First-principles data

crystal  symmetry  system  method  remark  result
Bi2SSe2  C2/m  Ge substituting for Bi, 1 in 14  r²SCAN+rVV10  -  M$_{tot}$ per cell 0.926 μ_B; largest local spin magnetic moment μ$_{spin}$ 0.139 μ_B
Ag4Hg2Sn2Se3S5  P1  -  PBEsol  -  enthalpy of formation -0.22 eV per atom
Ni$_{3}$Co$_{3}$ZrGe$_{6}$  No. 157  neutral missing cobalt atom ($\mathrm{v_{Co}}$), pure-element reservoirs, 39-atom supercell  HSE06  doubtful: it includes the strain energy of another functional's geometry  formation energy E$_{f}$ 0.77 eV
Cs$_{2}$H$_{2}$SSe  No. 1  neutral missing hydrogen atom ($\mathrm{v_{H}}$) (next to 1 S), simulation box of 36 atoms  HLE17  doubtful: differences from other cells or methods may come from unequal k-meshes, smearings or other settings  largest local spin magnetic moment μ$_{spin}$ 0.557 μ_B
Al$_{4}$GaBN$_{6}$  No. 143  neutral missing boron atom ($\mathrm{v_{B}}$), simulation box of 72 atoms  evGW0@r²SCAN  -  calculated width of the largest electronic gap close to E$_{F}$ 2.897 eV; calculated ε(lowest unoccupied) − ε(highest occupied) 2.064 eV
PtPdSi  P4/nmm  neutral Pt-on-Pd antisite, 24-atom cell, from the pure elements  r2SCAN  -  formation energy E$_{f}$ 0.15 eV
AlZr$_{2}$C  No. 166  neutral missing zirconium atom ($\mathrm{v_{Zr}}$), pure-element reservoirs, 28-atom supercell  HSE06  doubtful: it includes the strain energy of another functional's geometry  formation energy E$_{f}$ 5.87 eV
NiCo$_{2}$Nb  No. 166  (0001) surface plane, 12.3 Å slab  vdW-DF2  -  N(E) within ~0.2 eV of E$_{F}$ 0.947 states/eV per atom; near-E$_{F}$ spin polarization -35.51 %; largest local spin magnetic moment μ$_{spin}$ 0.652 μ_B
YAgS2  C2/m  (100) surface, 13.0 Å film  HISS+SOC  doubtful: it includes the strain energy of another functional's geometry  surface energy 0.36 J/m2
PdAl3  P21/m  Zn substituting for Al (3-fold site), 1 in 36  HISS  -  N(E) within ~0.4 eV of E$_{F}$ 0.199 states/eV per atom
LaIrAl  P-62m  Ga substituting for Al, 11.1% Ga  r2SCAN  -  N(E) within ~0.4 eV of E$_{F}$ 0.661 states/eV per atom
CdSnSe$_{2}$  No. 123  -  PBEsol  -  lattice parameter along the a axis 4.094 Å; cell parameter along the c axis 5.781 Å; mass density 6.669 g/cc; mean distance to the closest neighbouring atom 2.891 Å; shortest nearest-neighbor distance 2.891 Å
AlIn$_{2}$Sc$_{5}$  No. 69  zinc dopant on an aluminum site ($\mathrm{Zn_{Al}}$), 1/4 substitution  MACE-MPA-0 (machine-learned potential)  doubtful: it relaxed to a cell whose proportions differ from the given one's by over 8%  substitution energy E$_{sub}$ 0.53 eV
AgCa$_{2}$  No. 189  (10$\bar{1}$0) surface plane, 14.1 Å slab  PET-OMat-S (machine-learned potential)  -  surface energy 0.40 J/m2
ordered Cd$_{0.5}$Hg$_{0.5}$S  No. 122  gallium dopant on a cadmium site ($\mathrm{Ga_{Cd}}$), 1/8 substitution  LDA  doubtful: it includes the strain energy of another functional's geometry  substitution energy E$_{sub}$ 0.16 eV
Hf$_{3}$Se$_{4}$Te$_{2}$  No. 12  neutral missing hafnium atom ($\mathrm{v_{Hf}}$) (next to 3 Se and 3 Te), pure-element reservoirs, 27-atom supercell  r²SCAN+D3(BJ)  -  formation energy E$_{f}$ 5.11 eV
AgSrBa$_{3}$  No. 221  palladium dopant on a silver site ($\mathrm{Pd_{Ag}}$), doped with 14.3% palladium  WC  -  N(E) within ~0.4 eV of E$_{F}$ 0.782 states/eV per atom
MgHg2Zn2Te5  I-4m2  Al substituting for Mg, 1 in 5  r2SCAN  doubtful  substitution energy E$_{sub}$ 1.75 eV
TiWTa$_{2}$C$_{4}$  -  film with its surfaces parallel to the (100) planes, thickness of about 9 Å, with substitution of the outermost Ti by Zr  HSE06  -  calculated energy gap 0.00 eV
cubic V$_{2}$ZrO$_{7}$  No. 205  bismuth dopant on a zirconium site ($\mathrm{Bi_{Zr}}$), 1/4 substitution  r²SCAN+D3(BJ)-ATM  -  substitution energy E$_{sub}$ 8.86 eV
GaMgAs  No. 5  (100) surface plane, 3.7 Å slab  HSE06  -  electron affinity (EA) 4.22 eV
La$_{5}$Ca$_{3}$Se$_{8}$  No. 166  neutral missing lanthanum atom ($\mathrm{v_{La}}$) (site 3 of 3), simulation box of 32 atoms  r2SCAN  -  average outward displacement of the defect's nearest neighbors 0.016 Å; largest displacement magnitude among host-lattice atoms 0.075 Å
GaIn$_{7}$As$_{7}$Sb  No. 8  -  r2SCAN  -  calculated ε(lowest unoccupied) − ε(highest occupied) 0.062 eV
Ga$_{4}$PdRh$_{2}$Y  No. 166  (11$\bar{2}$0) surface plane, 8.4 Å slab  r2SCAN  -  mean distance to the closest neighbouring atom 2.553 Å; z$_{max}$ − z$_{min}$ of the slab's atomic positions 6.621 Å; shortest nearest-neighbor distance 2.447 Å
CdK$_{4}$Br$_{6}$  No. 167  neutral missing potassium atom ($\mathrm{v_{K}}$) (6-fold site), pure-element reservoirs, 44-atom supercell  HSE06  doubtful: it includes the strain energy of another functional's geometry  formation energy E$_{f}$ 5.11 eV
Nb$_{4}$SiBi$_{2}$  -  film with its surfaces parallel to the (100) planes, thickness: approx. 10 Å, indexing: ordered cell  SOGGA  -  vacuum work function 4.20 eV
Co2Al5  P63/mmc  Pb substituting for Co (12-fold site), 1 in 8  PBEsol  -  N(E) within ~0.4 eV of E$_{F}$ 0.391 states/eV per atom
Cu$_{6}$YO$_{8}$  No. 225  -  LDA  -  N(E) within ~0.4 eV of E$_{F}$ 0.441 states/eV per atom
Pb10S9Se  C2/m  -  B3PW91  -  calculated width of the largest electronic gap close to E$_{F}$ 1.298 eV; calculated ε(lowest unoccupied) − ε(highest occupied) 1.298 eV
AgAu$_{2}$RhMg$_{4}$  No. 166  (11$\bar{2}$0) surface plane, 6.8 Å slab  r2SCAN  -  vacuum work function 4.14 eV
Al$_{3}$InAs$_{3}$Sb  No. 8  -  r2SCAN  -  orientationally averaged effective hole mass (harmonic average) 0.211 m_0
wurtzite-derived Mg$_{2}$SbN$_{3}$  -  (100) surface plane, 10.3 Å slab  HSE12  -  calculated minimum vertical band gap 3.125 eV